DFT (PBEsol) run on Ga2AlSbAs2 [#156] finished: elastic stiffness c44 = 30.96 GPa, polycrystalline Poisson's ratio ν (Hill average) = 0.268, polycrystalline P-wave velocity = 4.655 km/s
DFT (PBEsol) run on CdZnTe2 [#160], -1.5% biaxial strain in the (0001) plane (remark: without LO-TO splitting) finished: highest phonon wavenumber at q = 0 (without LO–TO splitting) = 184 cm^-1
PBE+D3(BJ) run on PbGeBr6 [#149] finished: theoretical energy gap = 0.92 eV
revPBE+SOC run on zinc-blende SiSn finished: volume per atom = 28.6 Å3/atom
DFT (PBE) run on V6Pt7Ga16 [#225] finished: length of lattice vector a = 12.37 Å
SevenNet-l3i5 (machine-learned potential) run on SnSi5Ge6 [#5] finished: formation energy = 0.03 eV atom⁻¹
DFT (PBEsol) run on B2 LuHg finished: electronic DOS in a window of about ±0.2 eV centered on the Fermi energy = 0.686 states/eV per atom, average v_F = 5.370 10⁵ m/s
DFT (PBEsol) run on CaCuO2 [#123], on the lattice of CaFeO2 (remark: doubtful) finished: avg. NN distance at the Cu site (4 neighbors) = 1.894 Å